r²SCAN+rVV10 run on NaZrO(AsO4) (space group C2/c, no. 15) finished: density = 4.19 g/cm³, cohesive energy = 5.53 eV/atom